First-principles data

crystal	symmetry	functional	remark	direct absorption onset at α = 1 μm⁻¹ [eV]	computed onset–gap separation (E_onset − E_gap) [eV]	direct absorption onset at α = 10 μm⁻¹ [eV]	direct absorption coefficient at 589 nm [per μm]	ideal solar conversion efficiency of a 0.5 micron thick PV cell without phonon-assisted absorption [%]
FK5O16Pr4Si4	I-4, #82	r2SCAN shifted to the HSE06 gap	4f levels left out	7.01	0.17	7.12	0.00	0.0
Hg3GeS2F6	C2/m	r2SCAN shifted to the HSE06 gap	-	4.31	0.25	4.92	0.00	0.0
C8H18N2NiO6	P2_1, #4	r2SCAN+rVV10 shifted to the HSE06 gap	-	6.15	0.40	7.38	0.00	0.0
Cd2KO10P3	P2_1/m, #11	r2SCAN shifted to the HSE06 gap	-	6.36	0.89	7.23	0.00	0.0
Be2H8K3Li	P-3m1, #164	r2SCAN shifted to the HSE06 gap	-	6.24	0.51	6.59	0.00	0.0
Ba3O2S	P-3m1	r2SCAN shifted to the HSE06 gap	-	3.15	0.18	3.84	0.00	2.9
CoHPO4·H2O	R-3	r2SCAN+U shifted to the HSE06 gap	-	5.61	0.76	7.34	0.00	0.0
Cs3F6Y	P2_1/c, #14	r2SCAN shifted to the HSE06 gap	-	8.50	0.20	9.53	0.00	0.0
C5H3Cl2HgI2N	C2/c	r2SCAN+rVV10 shifted to the HSE06 gap	-	3.62	0.48	3.96	0.00	0.8
Na2Cu(SeO4)2	P-1	r2SCAN shifted to the HSE06 gap	-	4.79	0.63	5.31	0.00	0.0
Cr3F12Fr2Li	R-3m, #166	r2SCAN+U shifted to the HSE06 gap	-	4.96	0.16	8.18	0.00	0.0
Rb2CeSb2O6	C2/m	r2SCAN+rVV10 shifted to the HSE06 gap	-	3.54	0.24	3.67	0.00	1.1
PdSb2F12 (palladium(II) hexafluoroantimonate)	P-1, #2	r2SCAN+rVV10 shifted to the HSE06 gap	-	2.89	0.02	5.81	0.00	3.9
karrooite (magnesium dititanate)	-	r2SCAN shifted to the HSE06 gap	-	4.62	0.14	4.96	0.00	0.0
Cl6LiRb2Ti	C2/m, #12	r2SCAN+U+rVV10 shifted to the HSE06 gap	-	3.46	0.72	4.72	0.00	0.6
CuGeO3	P-1	r2SCAN shifted to the HSE06 gap	-	3.97	0.11	4.35	0.00	0.0